Formula; Functional; Remark; Enthalpy of reaction at 298 K [kJ mol⁻¹]
reaction of CoCl2 with CH3OH to form Co(CH3O)Cl and HCl in the gas phase; r²SCAN-D4//ωB97X-D3(BJ); the same calculation in ωB97M-V missed its lab check on transition metals' reaction enthalpies; 46.9